{"formula": "CsRbBr2", "sg": "R-3m", "xc": "r2SCAN+rVV10", "magnetic moment [μB/atom]": 0.00}
{"formula": "Sr2MgReO6", "sg": "C2/m", "xc": "DFT-PBE", "calculated band gap [eV]": 0.00}
{"formula": "LiAlSe2", "sg": "Cmmm", "xc": "DFT-r2SCAN", "volume [Å³/atom]": 24.5}
{"formula": "Rb2PtAs2", "sg": "Cmcm", "xc": "DFT-PBE", "density [g/cm³]": 5.34, "energy above competing phases [meV/atom]": -133, "cohesive energy [eV/atom]": 3.10}
{"formula": "Cu3Au-type ZrIr3", "xc": "DFT-r2SCAN", "formation energy [eV/atom]": -0.80}
{"formula": "Si3ON3H", "sg": "Cc", "xc": "DFT-r2SCAN", "density [g/cm³]": 2.41, "energy above competing phases [meV/atom]": 24, "cohesive energy [eV/atom]": 5.59}
{"formula": "LiGaS2", "sg": "I-42d", "xc": "derived from G0W0 with the Bethe-Salpeter equation (from r2SCAN)", "calculated mismatch between the optical gap and 5.2 eV [eV]": 0.46}
{"formula": "K2Mg(CO3)2", "sg": "Cm", "xc": "PBE0", "volume [Å³/atom]": 13.4}
{"formula": "Li2BO2F", "sg": "Pmc21", "xc": "DFT-HSE06", "calculated band gap [eV]": 7.26}
{"formula": "La4PtIn2Ge3", "sg": "Immm", "xc": "DFT-PBE", "formation energy [eV/atom]": -0.82}
{"formula": "TlAgF6", "sg": "P-1", "xc": "r2SCAN, for its lowest face", "surface energy [J/m²]": 0.17, "ionisation energy of the face [eV]": 9.79}
{"formula": "K2CrCl4", "sg": "Cmce", "xc": "DFT-PBE", "density [g/cm³]": 2.30, "energy above competing phases [meV/atom]": 32, "cohesive energy [eV/atom]": 3.24}
{"formula": "Li2SiF6", "sg": "P21212", "xc": "DFT-r2SCAN", "electronic permittivity by r2SCAN": 1.91}
{"formula": "ordered Cs0.5Rb0.5LuO2", "sg": "P63/mmc", "xc": "DFT-HSE06", "calculated least direct gap [eV]": 4.62, "density [g/cm³]": 7.70, "energy above competing phases [meV/atom]": 7}
{"formula": "ScTaO4", "sg": "Cmmm", "xc": "DFT-r2SCAN", "magnetic moment [μB/atom]": 0.00}
{"formula": "Y2NiAl", "sg": "Amm2", "xc": "DFT-r2SCAN", "bulk modulus [GPa]": 60}
{"formula": "RbScO2", "sg": "R-3m", "xc": "r2SCAN+rVV10", "calculated least direct gap [eV]": 4.19}
{"formula": "BeHBO3", "sg": "Cc", "xc": "DFT-r2SCAN", "formation energy [eV/atom]": -2.35}
{"formula": "CoFeVO5", "sg": "Pnma", "xc": "r2SCAN+U", "largest atomic moment [μB]": 3.85, "magnetisation [T]": 0.00, "lead of parallel spins over the best other order [meV per magnetic atom]": -73}
{"formula": "Y2Co3Ni", "sg": "C2/c", "xc": "DFT-r2SCAN", "magnetic moment [μB/atom]": 0.53}
{"formula": "MnCoP", "sg": "P-62m", "xc": "PBE with spin-orbit coupling in second variation", "orbital moment of the most magnetic atom in PBE [μB]": 0.010}
{"formula": "rhombohedral perovskite LaMnO3", "xc": "DFT-PBE", "magnetic moment [μB/atom]": 0.80}
{"formula": "Na6ZnSe4", "sg": "P63mc", "xc": "r2SCAN+rVV10", "magnetic moment [μB/atom]": 0.00}
{"formula": "CsCuTe4", "sg": "P212121", "xc": "r2SCAN+rVV10", "formation energy [eV/atom]": -0.42}
{"formula": "Zr5Sn", "sg": "P-62m", "xc": "DFT-r2SCAN", "calculated band gap [eV]": 0.00}
{"formula": "LuZnF5", "sg": "I-4m2", "xc": "DFT-HSE06", "formation energy [eV/atom]": -3.44}
{"formula": "Ac4Te5S", "sg": "P21/m", "xc": "r2SCAN+rVV10", "formation energy [eV/atom]": -2.00}
{"formula": "CuHgPS4", "sg": "I-4", "xc": "DD-RSH-CAM with spin-orbit coupling", "calculated excess of the least direct gap over the band gap by DD-RSH-CAM [eV]": 0.34}
{"formula": "LiZnN", "sg": "F-43m", "xc": "DFT-r2SCAN", "energy given off on taking up O2 [eV per molecule]": 7.42, "mass that the first step takes up as O2 [%]": 9.3}
{"formula": "Ba2IrH5", "sg": "P4/nmm", "case": "gap: HSE06, wavelength: 589, thickness: 500", "xc": "DFT-r2SCAN", "calculated Kane energy of the transition across the least direct gap [eV]": 0.17}
{"formula": "CaTl2Pb2", "sg": "C2/m", "xc": "r2SCAN+rVV10", "volume [Å³/atom]": 29.0}
{"formula": "Hg3Re2O8S2", "sg": "C2/c", "xc": "DFT-HSE06", "calculated band gap [eV]": 4.70}